Computed values

r²SCAN gives TaTc3C in Pm-3m a mean atomic volume of 13.4 Å³/atom.